Simulation summary

Formula, Space group, System, Theory, Remark, Result, measured
CaTi2Ir2 (100) surface, "I4/mmm, No. 139", 8.4 Å film, HSEsol+SOC, doubtful: it includes the strain energy of another functional's geometry, surface formation energy 1.83 J/m², -
La2Pd5PtSi, Cm, -, r²SCAN, -, mean separation ⟨d⟩ between lanthanum and its 15 closest neighbors 3.229 Å, -
CaNiPN (100) surface, "P4/nmm, No. 129", 5.4 Å film, r²SCAN, -, nearest-neighbor distance averaged over all atoms 1.929 Å; film thickness t from the outermost nuclear positions 3.787 Å; min. internuclear distance 1.602 Å, -
CaLa6Te8, "I4/mmm, No. 139", "neutral Te monovacancy (VTe) (5-fold site), 30-atom cell, from the pure elements", TM, doubtful: it includes the strain energy of another functional's geometry, energy of formation 4.30 eV, -
KCuS (001) surface, "Pnma, No. 62", 12.4 Å film, GGA-PBEsol, -, electron affinity (EA) 2.65 eV, -
BTO (001) surface, "P2_1/m, No. 11", 18.9 Å film, r²SCAN+rVV10+SOC, -, electron affinity (EA) 1.29 eV, BaTiO3 (phase not stated): electron affinity 3.82 eV (conduction band minimum relative to vacuum)
Ge7Si2C3, "Cm, No. 8", "neutral Si monovacancy (VSi) (site 2 of 2), 36-atom cell, from the pure elements", r²SCAN, -, energy of formation 1.54 eV, -
Zn2WO4, C2/c, "(001) surface, 4.3 Å film", SOGGA, doubtful: it includes the strain energy of another functional's geometry, surface formation energy 0.85 J/m², -
V3Cu (010) surface, "Cmmm, No. 65", 3.9 Å film, GGA-PBEsol, -, E_vac − E_F 4.36 eV, -
MnCuGa, "P6_3/mmc, No. 194", -, GGA-PBEsol, -, mean density of states in a window of roughly ±0.4 eV centred on E_F 0.579 states/eV per atom; spin polarization near E_F -31.36 %; largest on-site spin moment 2.925 Bohr magnetons, -
ordered In0.6Al0.4P0.2Sb0.8 (010) surface, "Cm, No. 8", 6.6 Å film, GGA-PBEsol, -, ionization potential 4.84 eV, -
TiCoNiZn, "F-43m, No. 216", "Pt incorporated on the Co sublattice (PtCo), 1 in 8", r²SCAN, -, substitutional energy -1.15 eV, -